wurtzite aluminium nitride in P6₃mc, nitrogen-site germanium (Ge_N), net spin 2 μB at charge +1 and 1 μB at charge 0 | HISS (remark: the carrier changes its orbital on the way; such barriers missed their lab check, and real ones can be far lower) | Marcus capture barrier (hole capture at charge 0): 1.08 eV